1. Bi3 Ge1 In1 Te7 (P3m1), pressure: 2 GPa: rVV10 volume 32.4 A^3/atom